- ZrCo₄Zn (F4̄3m): r²SCAN unscreened plasma energy of free electrons 3.76 eV, lowest plasmon 15.58 eV, plasmonic quality −ε1/ε2 at 633 nm 0.14, sunlight absorbed by an opaque piece 38 %, daylight through a 10 nm film 21 %, mean interband ε2 from 800 to 2500 nm 52
- Ti₁₀PdSb₅ (I422): r²SCAN unscreened plasma energy of free electrons 1.88 eV, least unscreened plasma energy over polarisations 1.30 eV, lowest plasmon 17.65 eV, plasmonic quality −ε1/ε2 at 633 nm 0.02, sunlight absorbed by an opaque piece 46 %, daylight through a 10 nm film 36 %
- Pd₅AuGe (P4/mmm): r²SCAN unscreened plasma energy of free electrons 5.53 eV, least unscreened plasma energy over polarisations 4.83 eV, plasmonic quality −ε1/ε2 at 633 nm 0.45, sunlight absorbed by an opaque piece 36 %, daylight through a 10 nm film 30 %, width of hyperbolic range 0.00 eV
- Dy₃Ni₆Ga₂ (Im3̄m): r²SCAN unscreened plasma energy of free electrons 2.19 eV, lowest plasmon 14.57 eV, plasmonic quality −ε1/ε2 at 633 nm 0.55, sunlight absorbed by an opaque piece 38 %, daylight through a 10 nm film 22 %, mean interband ε2 from 800 to 2500 nm 47
- Mg₁₅In (P6̄m2): r²SCAN unscreened plasma energy of free electrons 5.99 eV, lowest plasmon 11.01 eV, plasmonic quality −ε1/ε2 at 633 nm 3.1, sunlight absorbed by an opaque piece 11 %, daylight through a 10 nm film 22 %, width of hyperbolic range 0.00 eV
- Ca2Y3Te6 (C2/m): r2SCAN+rVV10 unscreened plasma energy of free electrons 2.66 eV, least unscreened plasma energy over polarisations 2.37 eV, lowest plasmon 1.01 eV, interband onset 2.40 eV, width of clear window above plasmon 1.39 eV, sunlight absorbed by an opaque piece 73 %
- Ca4GaP (P4/mmm): r²SCAN unscreened plasma energy of free electrons 1.18 eV, lowest plasmon 11.55 eV, sunlight absorbed by an opaque piece 67 %, daylight through a 10 nm film 53 %, width of hyperbolic range 0.00 eV, mean interband ε2 from 800 to 2500 nm 8.3
- ordered YIn₁.₅Al₁.₅ (Pmmm): r²SCAN unscreened plasma energy of free electrons 5.81 eV, least unscreened plasma energy over polarisations 5.67 eV, lowest plasmon 13.24 eV, plasmonic quality −ε1/ε2 at 633 nm 0.17, sunlight absorbed by an opaque piece 34 %, daylight through a 10 nm film 11 %